According to RPBE ΔSCF on r2SCAN+rVV10 geometries, a surface Ru atom (bonded to 6 Al and 4 Ru, and to O of the adsorbate; level with the adsorbate-free surface's top heavy atom; one of 4 alike) beside reacted H2O2 (split into 2 × OH (on Al and Ru)) on clean RuAl(110) (at a coverage of 1.00/nm²) (remark: its lab check passed, but had no case like this; other products may be lower) has a Ru 3d5/2 CLS relative to the substrate component of -0.03 eV.